At the r2SCAN+rVV10 level, the reaction Ru(tmm)(CO)3 → Ru(tmm)(CO)2* + CO* (Ru(tmm)(CO)3 = tricarbonyl(trimethylenemethane)ruthenium) at a full inhibitor layer of acetylacetone (enol) (bound by Hacac → C5H7O2* + ½ H2; 2.5 per nm²) on bare Ru(0001) slab (supercell area of 1.57 nm²) (remark: not checked against measurements; the inhibitors move aside, over an unknown barrier; the top may be a constrained point on the way into the layer) shows a transition-state energy (relative to the separated reactants) of 0.29 eV and a shift of the transition-state energy by the inhibitor (inhibited less uninhibited surface, each at its best site) of 4.23 eV. At the optB88-vdW//r2SCAN+rVV10 level, the reaction Ru(CO)3(tmm·H)* + H2 → RuH(CO)3(tmm·H)* + H* (with that H on an atom that held the fragment) on methylated amorphous SiO2 (a model of SiOCH), with 2.8 Si-CH3 and 1.4 OH per nm², carrying the product of O-H* + Ru(tmm)(CO)3 → O-Ru(CO)3(tmm·H)* (supercell area of 1.45 nm²) (remark: not checked against measurements; one patch of a glass that a learned potential made; the precursor's own reaction is doubtful; the reference surface relaxed to a lower form; the slab may have a lower form; the surface rearranged as it relaxed) shows a transition-state energy (relative to the separated reactants) of 1.20 eV and a reaction energy (from the separated reactants to the adsorbed products) of 0.23 eV.